Computed values

formula; symmetry; system; functional; minimum Sr–Sb interatomic distance in charge state 0 [Å]; Sr dopant offset from the lattice site at q = 0 [Å]; minimum Sr–Sb interatomic distance in charge state -1 [Å]; Sr dopant offset from the lattice site at q = -1 [Å]
ordered Ga₀.₅Al₀.₅Sb; P4̄m2, No. 115; strontium atom occupying an aluminum lattice site, an ordered alloy; DD-RSH-CAM; 3.04; 0.96; 3.10; 1.00